Relaxed structures from a DFT study of Co substituting for Al at the Σ9 (221)[1-10] symmetric tilt grain boundary in CsCl-type RuAl

They can include metastable forms and reference structures, such as a clean host or a free molecule. Learned potentials proposed many of the starting structures, and made any amorphous part.

A slab (Al71CoRu72, net moment 11.4 μB), relaxed in r2SCAN with the first 21 atoms held:
144
Lattice="6.328 6.328 0 -6.328 6.328 0 0 0 36.23" pbc="T T F"
Al -2.109 6.254 15.664
Al 2.109 6.254 15.664
Al 0 12.582 15.664
Ru -4.219 7.867 16.067
Ru 0 7.867 16.067
Ru 4.219 7.867 16.067
Ru -2.109 4.2 17.331
Ru 2.109 4.2 17.331
Al -4.219 5.71 17.33
Al 0 5.71 17.33
Al 4.219 5.71 17.33
Ru 0 10.528 17.331
Al 0 2.807 17.37
Al -2.109 9.135 17.37
Al 2.109 9.135 17.37
Ru -4.219 7.859 18.601
Ru 0 7.859 18.601
Ru 4.219 7.859 18.601
Al -2.109 6.256 18.995
Al 2.109 6.256 18.995
Al 0 12.584 18.995
Ru -4.221 4.983 6.482
Ru 0.081 5.055 6.456
Ru 4.13 5.056 6.457
Al -0.017 0.089 6.817
Al -2.098 6.417 6.817
Co 2.105 6.424 6.867
Ru -4.221 7.695 7.252
Ru 0.008 7.683 7.281
Ru 4.204 7.681 7.281
Al 0.001 2.755 7.744
Al 2.106 9.05 7.734
Al -2.116 9.084 7.744
Ru -2.127 4.185 8.025
Ru 2.107 4.22 8.044
Ru 0.011 10.512 8.026
Al -0.025 5.618 8.845
Al 4.24 5.618 8.846
Al -4.221 5.655 8.838
Ru -0.007 0.694 9.269
Ru -2.106 7.022 9.269
Ru 2.108 7.009 9.254
Al 2.107 2.107 9.73
Al -2.107 2.118 9.755
Al -0.006 8.446 9.755
Ru 0.002 3.489 10.201
Ru -2.114 9.817 10.202
Ru 2.108 9.814 10.19
Al -2.112 4.879 10.667
Al 2.108 4.875 10.683
Al 0 11.207 10.667
Ru -4.22 6.321 11.225
Ru 0.01 6.326 11.222
Ru 4.206 6.326 11.222
Al -0.003 1.431 11.773
Al -2.109 7.759 11.773
Al 2.108 7.773 11.791
Ru -2.108 2.817 12.235
Ru 2.108 2.811 12.23
Ru -0.004 9.145 12.235
Al 0.002 4.186 12.683
Al -2.114 10.513 12.683
Al 2.108 10.513 12.679
Ru -2.109 5.631 13.166
Ru 2.108 5.633 13.172
Ru -0.004 11.959 13.166
Al -4.219 7.009 13.648
Al -0.002 7.009 13.648
Al 4.219 7.009 13.648
Ru -0.001 2.11 14.401
Ru -2.107 8.438 14.402
Ru 2.11 8.44 14.404
Al -2.108 3.615 14.676
Al 2.11 3.612 14.673
Al 0 9.943 14.676
Ru -4.219 4.898 15.139
Ru 0 4.896 15.141
Ru 4.218 4.896 15.141
Ru -4.219 4.89 19.518
Ru 0 4.89 19.518
Ru 4.218 4.89 19.518
Al -2.11 3.607 19.982
Al 2.109 3.608 19.982
Al 0 9.935 19.982
Ru 0 2.097 20.278
Ru -2.11 8.425 20.278
Ru 2.109 8.425 20.278
Al -4.219 6.988 21.029
Al -0.001 6.988 21.029
Al 4.218 6.988 21.029
Ru -2.11 5.624 21.489
Ru 2.108 5.624 21.489
Ru -0.001 11.952 21.489
Al -0.001 4.188 21.975
Al -2.11 10.516 21.975
Al 2.109 10.516 21.975
Ru -2.11 2.798 22.42
Ru 2.109 2.798 22.42
Ru -0.001 9.126 22.42
Al -0.001 1.427 22.899
Al -2.11 7.755 22.899
Al 2.109 7.755 22.899
Ru -4.22 6.321 23.477
Ru -0.001 6.321 23.477
Ru 4.218 6.322 23.477
Al -2.11 4.882 23.955
Al 2.109 4.882 23.954
Al -0.001 11.21 23.955
Ru 0 3.507 24.443
Ru -2.11 9.835 24.443
Ru 2.109 9.835 24.443
Al -2.11 2.123 24.914
Al 2.109 2.123 24.914
Al 0 8.45 24.914
Ru 0 0.68 25.411
Ru -2.109 7.008 25.411
Ru 2.109 7.008 25.411
Al -4.219 5.586 25.973
Al 0 5.586 25.973
Al 4.218 5.586 25.973
Ru -2.11 4.217 26.447
Ru 2.109 4.217 26.447
Ru -0.001 10.544 26.447
Al -0.001 2.788 26.903
Al -2.11 9.116 26.903
Al 2.108 9.116 26.903
Ru -4.219 7.711 27.359
Ru -0.001 7.711 27.359
Ru 4.218 7.711 27.359
Al -0.001 0 27.901
Al -2.11 6.328 27.901
Al 2.108 6.328 27.901
Ru -4.22 4.895 28.494
Ru -0.001 4.895 28.494
Ru 4.217 4.895 28.494
Al -2.11 3.473 28.87
Al 2.109 3.473 28.87
Al -0.001 9.801 28.87
Ru 0 2.109 29.372
Ru -2.11 8.437 29.372
Ru 2.109 8.437 29.372
Al -4.22 7.091 29.735
Al -0.001 7.091 29.735
Al 4.218 7.091 29.735

A slab (Al71CoRu72, net moment 12 μB), relaxed in r2SCAN with the first 21 atoms held:
144
Lattice="6.328 6.328 0 -6.328 6.328 0 0 0 36.23" pbc="T T F"
Al -2.109 6.254 15.664
Al 2.109 6.254 15.664
Al 0 12.582 15.664
Ru -4.219 7.867 16.067
Ru 0 7.867 16.067
Ru 4.219 7.867 16.067
Ru -2.109 4.2 17.331
Ru 2.109 4.2 17.331
Al -4.219 5.71 17.33
Al 0 5.71 17.33
Al 4.219 5.71 17.33
Ru 0 10.528 17.331
Al 0 2.807 17.37
Al -2.109 9.135 17.37
Al 2.109 9.135 17.37
Ru -4.219 7.859 18.601
Ru 0 7.859 18.601
Ru 4.219 7.859 18.601
Al -2.109 6.256 18.995
Al 2.109 6.256 18.995
Al 0 12.584 18.995
Ru -4.218 4.971 6.488
Ru 0.001 4.966 6.487
Ru 4.217 4.966 6.486
Al -0.003 0.102 6.808
Al -2.106 6.431 6.808
Al 2.109 6.432 6.808
Ru -4.219 7.695 7.258
Ru 0.001 7.701 7.259
Ru 4.218 7.701 7.259
Al 0.001 2.721 7.772
Al -2.11 9.049 7.771
Al 2.109 9.051 7.772
Ru -2.109 4.199 8.025
Ru 2.109 4.2 8.024
Ru -0.001 10.527 8.025
Al -4.219 5.649 8.838
Al 0 5.651 8.836
Al 4.218 5.65 8.836
Ru 0 0.684 9.278
Ru -2.109 7.012 9.278
Ru 2.11 7.013 9.278
Al -2.109 2.11 9.739
Al 2.109 2.11 9.738
Al 0 8.438 9.739
Ru 0 3.495 10.2
Ru -2.109 9.823 10.2
Ru 2.11 9.822 10.201
Al -2.109 4.874 10.669
Al 2.11 4.874 10.669
Al 0 11.202 10.67
Ru -4.218 6.32 11.228
Ru 0.001 6.319 11.228
Ru 4.22 6.319 11.228
Al 0.001 1.436 11.774
Al -2.109 7.764 11.774
Al 2.11 7.764 11.774
Ru -2.109 2.813 12.232
Ru 2.109 2.813 12.231
Ru 0 9.141 12.232
Al 0 4.181 12.684
Al -2.109 10.509 12.684
Al 2.109 10.509 12.684
Ru -2.11 5.631 13.167
Ru 2.109 5.631 13.167
Ru -0.001 11.959 13.167
Al -4.219 7.01 13.649
Al 0 7.009 13.649
Al 4.219 7.009 13.648
Ru 0.001 2.11 14.4
Ru -2.108 8.438 14.4
Ru 2.111 8.438 14.4
Al -2.108 3.613 14.674
Al 2.11 3.613 14.673
Al 0.001 9.941 14.673
Ru -4.218 4.896 15.14
Ru 0 4.896 15.14
Ru 4.219 4.896 15.14
Ru -4.218 4.891 19.518
Ru 0 4.889 19.517
Ru 4.219 4.891 19.518
Al -2.109 3.607 19.982
Al 2.11 3.607 19.982
Al 0 9.937 19.979
Ru 0 2.097 20.277
Ru -2.11 8.426 20.279
Ru 2.109 8.426 20.278
Al -4.218 6.988 21.032
Al 0 6.988 21.026
Al 4.218 6.988 21.032
Ru -2.109 5.624 21.488
Ru 2.109 5.624 21.488
Ru 0 11.952 21.489
Al 0 4.185 21.973
Al -2.11 10.518 21.975
Al 2.11 10.517 21.975
Ru -2.109 2.798 22.421
Ru 2.109 2.798 22.421
Ru 0 9.127 22.415
Al 0 1.425 22.902
Al -2.11 7.754 22.901
Al 2.11 7.754 22.901
Ru -4.217 6.321 23.481
Ru 0 6.32 23.47
Ru 4.217 6.321 23.482
Al -2.107 4.886 23.955
Al 2.107 4.886 23.955
Al 0 11.208 23.956
Ru 0.001 3.505 24.443
Ru -2.112 9.837 24.441
Ru 2.114 9.837 24.441
Al -2.109 2.12 24.915
Al 2.11 2.12 24.915
Al 0.001 8.455 24.892
Ru 0.001 0.672 25.413
Ru -2.099 7.012 25.422
Ru 2.1 7.012 25.422
Al -4.218 5.581 25.98
Al 0 5.588 25.957
Al 4.219 5.582 25.98
Ru -2.1 4.216 26.448
Ru 2.1 4.216 26.448
Ru 0 10.528 26.457
Al 0 2.777 26.902
Al -2.119 9.123 26.892
Al 2.119 9.124 26.892
Ru -4.218 7.709 27.359
Ru 0 7.71 27.383
Ru 4.219 7.71 27.36
Al -2.117 6.314 27.911
Al 2.118 6.314 27.912
Al 0 12.647 27.909
Ru -4.206 4.882 28.511
Ru 0 4.919 28.499
Ru 4.207 4.881 28.51
Al -2.097 3.476 28.873
Al 2.099 3.475 28.873
Al 0 9.823 28.905
Ru -2.08 8.425 29.348
Ru 2.081 8.426 29.349
Ru 0.001 2.103 29.369
Al -4.2 7.097 29.731
Co 0.002 7.105 29.679
Al 4.201 7.097 29.73

A slab (Al71CoRu72, net moment 12.6 μB), relaxed in r2SCAN with the first 21 atoms held:
144
Lattice="6.328 6.328 0 -6.328 6.328 0 0 0 36.23" pbc="T T F"
Al -2.109 6.254 15.664
Al 2.109 6.254 15.664
Al 0 12.582 15.664
Ru -4.219 7.867 16.067
Ru 0 7.867 16.067
Ru 4.219 7.867 16.067
Ru -2.109 4.2 17.331
Ru 2.109 4.2 17.331
Al -4.219 5.71 17.33
Al 0 5.71 17.33
Al 4.219 5.71 17.33
Ru 0 10.528 17.331
Al 0 2.807 17.37
Al -2.109 9.135 17.37
Al 2.109 9.135 17.37
Ru -4.219 7.859 18.601
Ru 0 7.859 18.601
Ru 4.219 7.859 18.601
Al -2.109 6.256 18.995
Al 2.109 6.256 18.995
Al 0 12.584 18.995
Ru -4.22 4.967 6.488
Ru -0.001 4.967 6.489
Ru 4.217 4.967 6.489
Al -0.001 0.103 6.808
Al -2.11 6.431 6.807
Al 2.108 6.431 6.807
Ru -4.22 7.699 7.258
Ru -0.001 7.698 7.258
Ru 4.218 7.699 7.258
Al -0.001 2.72 7.772
Al -2.111 9.048 7.772
Al 2.108 9.048 7.772
Ru -2.111 4.198 8.023
Ru 2.108 4.198 8.023
Ru -0.002 10.526 8.023
Al -4.22 5.65 8.837
Al -0.001 5.65 8.838
Al 4.218 5.65 8.838
Ru -0.001 0.684 9.279
Ru -2.11 7.012 9.278
Ru 2.109 7.012 9.279
Al -2.11 2.109 9.739
Al 2.108 2.109 9.739
Al -0.001 8.437 9.739
Ru -0.001 3.494 10.201
Ru -2.11 9.822 10.201
Ru 2.109 9.822 10.201
Al -2.11 4.873 10.669
Al 2.109 4.873 10.669
Al 0 11.201 10.67
Ru -4.218 6.319 11.228
Ru 0 6.319 11.228
Ru 4.219 6.319 11.228
Al 0 1.435 11.774
Al -2.11 7.763 11.774
Al 2.109 7.763 11.774
Ru -2.11 2.812 12.232
Ru 2.109 2.812 12.232
Ru -0.001 9.14 12.232
Al -0.001 4.18 12.684
Al -2.11 10.508 12.684
Al 2.108 10.508 12.684
Ru -2.11 5.631 13.167
Ru 2.108 5.631 13.167
Ru -0.001 11.959 13.167
Al -4.219 7.009 13.649
Al -0.001 7.009 13.649
Al 4.218 7.009 13.649
Ru 0.001 2.11 14.4
Ru -2.109 8.437 14.4
Ru 2.11 8.438 14.401
Al -2.108 3.613 14.674
Al 2.11 3.613 14.673
Al 0 9.94 14.674
Ru -4.218 4.896 15.14
Ru 0 4.896 15.14
Ru 4.219 4.896 15.141
Ru -4.219 4.889 19.518
Ru 0 4.889 19.517
Ru 4.219 4.889 19.517
Al -2.11 3.607 19.983
Al 2.109 3.608 19.981
Al 0 9.935 19.984
Ru 0 2.098 20.278
Ru -2.11 8.426 20.277
Ru 2.109 8.424 20.281
Al -4.219 6.988 21.031
Al 0 6.989 21.029
Al 4.218 6.989 21.029
Ru -2.109 5.624 21.488
Ru 2.109 5.626 21.489
Ru -0.002 11.952 21.488
Al -0.001 4.188 21.974
Al -2.109 10.516 21.974
Al 2.109 10.515 21.975
Ru -2.11 2.796 22.421
Ru 2.109 2.8 22.419
Ru 0.001 9.124 22.422
Al -0.001 1.423 22.9
Al 2.109 7.747 22.923
Al -2.109 7.751 22.9
Ru -4.219 6.318 23.478
Ru 0.006 6.323 23.475
Ru 4.211 6.323 23.476
Al -2.109 4.884 23.951
Al 2.109 4.896 23.956
Al -0.001 11.212 23.951
Ru 0.005 3.505 24.44
Ru -2.114 9.833 24.44
Ru 2.109 9.831 24.445
Al -2.115 2.118 24.91
Al 2.109 2.113 24.906
Al 0.006 8.445 24.91
Ru -0.004 0.684 25.416
Ru -2.106 7.011 25.415
Ru 2.11 6.986 25.515
Al -4.219 5.599 25.972
Al -0.01 5.584 25.954
Al 4.229 5.583 25.954
Ru -2.106 4.214 26.445
Ru 2.109 4.224 26.439
Ru -0.003 10.542 26.444
Al -0.001 2.787 26.892
Al -2.109 9.115 26.892
Al 2.109 9.154 26.898
Ru -4.219 7.738 27.359
Ru 0.019 7.708 27.352
Ru 4.199 7.708 27.351
Al -0.002 0.012 27.9
Al -2.108 6.34 27.9
Co 2.108 6.274 28.036
Ru 0.003 4.889 28.442
Ru 4.214 4.888 28.442
Ru -4.219 4.933 28.496
Al -2.132 3.49 28.875
Al 2.108 3.517 28.898
Al 0.022 9.819 28.874
Ru 2.109 8.444 29.317
Ru -0.024 2.122 29.354
Ru -2.086 8.451 29.354
Al -4.219 7.137 29.738
Al 0.043 7.058 29.724
Al 4.174 7.058 29.724

A slab (Al71CoRu72, net moment 12.9 μB), relaxed in r2SCAN with the first 21 atoms held:
144
Lattice="6.328 6.328 0 -6.328 6.328 0 0 0 36.23" pbc="T T F"
Al -2.109 6.254 15.664
Al 2.109 6.254 15.664
Al 0 12.582 15.664
Ru -4.219 7.867 16.067
Ru 0 7.867 16.067
Ru 4.219 7.867 16.067
Ru -2.109 4.2 17.331
Ru 2.109 4.2 17.331
Al -4.219 5.71 17.33
Al 0 5.71 17.33
Al 4.219 5.71 17.33
Ru 0 10.528 17.331
Al 0 2.807 17.37
Al -2.109 9.135 17.37
Al 2.109 9.135 17.37
Ru -4.219 7.859 18.601
Ru 0 7.859 18.601
Ru 4.219 7.859 18.601
Al -2.109 6.256 18.995
Al 2.109 6.256 18.995
Al 0 12.584 18.995
Ru -4.22 4.967 6.488
Ru -0.001 4.967 6.488
Ru 4.218 4.966 6.488
Al -0.001 0.103 6.807
Al -2.11 6.431 6.807
Al 2.109 6.431 6.808
Ru -4.22 7.699 7.258
Ru -0.001 7.699 7.258
Ru 4.218 7.699 7.258
Al -0.001 2.72 7.772
Al -2.11 9.048 7.772
Al 2.108 9.048 7.772
Ru -2.111 4.198 8.023
Ru 2.108 4.198 8.024
Ru -0.001 10.526 8.023
Al -4.219 5.65 8.837
Al -0.001 5.65 8.837
Al 4.218 5.65 8.837
Ru 0 0.684 9.278
Ru -2.11 7.011 9.278
Ru 2.109 7.012 9.278
Al -2.11 2.109 9.739
Al 2.109 2.109 9.739
Al -0.001 8.437 9.739
Ru -0.001 3.494 10.201
Ru -2.11 9.822 10.201
Ru 2.109 9.822 10.201
Al -2.11 4.873 10.669
Al 2.109 4.873 10.669
Al 0 11.201 10.67
Ru -4.218 6.319 11.228
Ru 0 6.319 11.228
Ru 4.219 6.319 11.228
Al 0 1.435 11.774
Al -2.109 7.763 11.774
Al 2.109 7.763 11.774
Ru -2.11 2.812 12.232
Ru 2.109 2.812 12.232
Ru 0 9.14 12.232
Al -0.001 4.18 12.684
Al -2.11 10.508 12.684
Al 2.109 10.508 12.684
Ru -2.11 5.631 13.167
Ru 2.108 5.631 13.167
Ru -0.001 11.959 13.167
Al -4.219 7.009 13.649
Al -0.001 7.009 13.649
Al 4.218 7.009 13.649
Ru 0.001 2.109 14.4
Ru -2.109 8.437 14.4
Ru 2.11 8.438 14.401
Al -2.108 3.613 14.674
Al 2.11 3.612 14.673
Al 0 9.94 14.674
Ru -4.218 4.896 15.14
Ru 0 4.896 15.14
Ru 4.219 4.896 15.141
Ru -4.218 4.891 19.516
Ru 0.001 4.891 19.518
Ru 4.218 4.891 19.518
Al -2.109 3.609 19.982
Al 2.109 3.606 19.983
Al 0 9.937 19.982
Ru -0.003 2.099 20.279
Ru -2.106 8.427 20.279
Ru 2.109 8.427 20.277
Al -4.219 6.988 21.03
Al 0 6.991 21.031
Al 4.218 6.991 21.031
Ru -2.106 5.625 21.489
Ru 2.109 5.624 21.487
Ru -0.004 11.952 21.489
Al 0 4.184 21.976
Al -2.11 10.512 21.976
Al 2.109 10.519 21.969
Ru -2.115 2.802 22.422
Ru 2.109 2.796 22.423
Ru 0.006 9.13 22.422
Al -0.001 1.424 22.903
Al -2.109 7.752 22.904
Al 2.109 7.751 22.9
Ru -4.219 6.313 23.475
Ru 0.007 6.319 23.474
Ru 4.211 6.319 23.474
Al -2.109 4.887 23.953
Al 2.11 4.883 23.952
Al -0.001 11.214 23.953
Ru -0.001 3.508 24.447
Ru -2.108 9.835 24.447
Ru 2.109 9.826 24.461
Al -2.1 2.118 24.906
Al 2.109 2.114 24.911
Al -0.009 8.446 24.905
Ru -0.009 0.673 25.419
Ru -2.1 7.001 25.419
Ru 2.11 7.041 25.436
Al -4.218 5.6 25.958
Al 0.008 5.593 25.964
Al 4.211 5.594 25.963
Ru -2.127 4.205 26.448
Ru 2.109 4.216 26.439
Ru 0.018 10.532 26.448
Al -0.003 2.782 26.897
Al -2.107 9.11 26.897
Co 2.109 9.128 26.911
Ru -4.219 7.716 27.359
Ru 0.027 7.725 27.36
Ru 4.191 7.725 27.361
Al -6.325 6.33 27.899
Al -2.113 6.331 27.9
Al 2.109 6.297 27.923
Ru -4.219 4.905 28.458
Ru -0.021 4.887 28.469
Ru 4.238 4.887 28.469
Al -2.127 3.484 28.89
Al 2.109 3.476 28.862
Al 0.017 9.812 28.89
Ru -0.012 2.112 29.358
Ru -2.097 8.44 29.358
Ru 2.11 8.425 29.352
Al -4.219 7.096 29.736
Al 0.002 7.069 29.73
Al 4.216 7.068 29.731
